First-principles data

At the AM05 level, GeOs4Sn3 [R3] shows a ΔE_f of 0.33 eV/atom. At the DFT (LDA) level, a neutral germanium antisite on the silicon site (next to 1 Ge and 3 Si) in Ge4Si3Sn [Pm] (vs. pure elements, 32 atoms/cell) (remark: doubtful: it includes the strain energy of another functional's geometry) shows a defect formation energy of -0.12 eV. At the HSEsol level, C2GeSi4Sn [Pm] shows a calculated largest spacing between adjacent energy levels near the Fermi level of 0.714 eV and a calculated energy gap between occupied and unoccupied states of 0.714 eV. According to DFT-PBEsol, the (010) surface of GeMgO6Sc2 [P2_1/c] (film thickness 5.3 Å) has an E_vac − E_VBM of 6.34 eV. At the DFT (LDA) level, a neutral oxygen-site vacancy (3-fold site) in FeInO3 [P6_3/mmc] (30-atom supercell) shows a density of electronic states g(E) within roughly 0.4 eV on either side of the Fermi level of 0.507 states/eV per atom, a spin polarization P close to the Fermi level of -71.70 %, a total spin moment m_s of the cell of 14.99 μB and a largest on-site spin moment of 2.249 μB. According to DFT-r2SCAN, Na2BaCdSb2 [Pmc21] has a Hill-averaged shear modulus G_H of 14.33 GPa, a modulus of elasticity (Hill average) of 36.99 GPa, a Γ-point frequency of the computational cell's topmost phonon branch of 184.0 cm-1, a ν_H of 0.290, a speed of sound (longitudinal, polycrystalline) of 3.197 km/s and a shear sound speed (polycrystalline) of 1.738 km/s. At the DFT-PBE level, the (010) surface of Ge5STe4 [Cm] (film thickness 6.1 Å) shows a conduction band minimum below the vacuum level of 4.23 eV. According to DFT (LDA), a 2D sheet of NiTe [R-3m] (1-layer) has a ΔE_f of 0.09 eV/atom. According to rev-vdW-DF2, a sheet of HfZrN2Cl2 [C2/m] (1 layer) (remark: doubtful: it includes the strain energy of another functional's geometry) has a ΔE_f of -2.07 eV/atom. According to PET-OMat-S (machine-learned potential), CsLa2RbSi8 [C2] has an incompressibility of 53 GPa. At the PET-OMat-S (machine-learned potential) level, YScIn2N4 [R3m] shows a Hill-averaged shear modulus G_H of 94.88 GPa, a modulus of elasticity (Hill average) of 237.8 GPa, a c11 of 310.3 GPa, a c12 of 97.75 GPa, a c13 of 80.46 GPa and a c33 of 307.9 GPa. According to DFT-r2SCAN, TaSi2C3 [P3m1] has a density of electronic states g(E) within roughly 0.4 eV on either side of the Fermi level of 0.189 states/eV per atom. According to DFT-PBE, the (11-20) surface of KMgAs [P63mc] (8.9 Å film) has a conduction band minimum below the vacuum level of 1.92 eV. According to DFT-PBEsol, B2NP [R3m] has a frequency of the lowest Γ-point optical mode (negative values denote imaginary frequencies) of 289.3 cm-1. At the DFT-PBEsol level, the (10-10) surface of InN3Sc2 [P-3m1] (film thickness 8.4 Å) shows a surface energy γ of 2.91 J/m^2. According to PBE+U, a (101)-oriented film of CuO (approximately 8 Å thick) has a density of electronic states g(E) within roughly 0.2 eV on either side of the Fermi level of 0.659 states/eV per atom. At the DFT-PBEsol level, the (11-20) surface of InSc2 [P6_3/mmc] (film thickness 5.0 Å) shows a ⟨d_NN⟩ of 2.989 angstrom, a z_max − z_min of the slab's atomic positions of 3.062 angstrom and a minimum interatomic distance of 2.956 angstrom. At the DFT-PBEsol level, the (010) surface of CuPtSn2 [Pnnm] (film thickness 14.1 Å) shows a density of electronic states g(E) within roughly 0.2 eV on either side of the Fermi level of 0.505 states/eV per atom. According to DFT-PBEsol, the (100) surface of Ru2GaP [P21] (4.7 Å film) has a conduction band minimum below the vacuum level of 4.70 eV. At the DFT-PBE level, In2PSb [R3m] shows a cell length a of 4.452 angstrom, a lattice constant c of 21.92 angstrom, a density ρ of 5.062 g/cm^3, a ⟨d_NN⟩ of 2.660 angstrom and a minimum interatomic distance of 2.583 angstrom. At the LAK level, GeN8Si2Sn3 [C2] shows a calculated largest spacing between adjacent energy levels near the Fermi level of 1.846 eV and a calculated energy gap between occupied and unoccupied states of 1.846 eV. At the DFT-r2SCAN level, the (100) surface of theta-Al2O3 (film thickness 17.4 Å) shows an E_vac − E_VBM of 7.11 eV. At the DFT-PBE level, MgZnO2 [C2/m] shows a ΔE_f of -1.99 eV/atom. At the DFT-r2SCAN level, Ni3Sn3Bi [Cm] shows a cell length a of 12.37 angstrom, a lattice parameter b of 4.099 angstrom, a lattice constant c of 5.278 angstrom and a conventional-cell β of 104.0 degrees.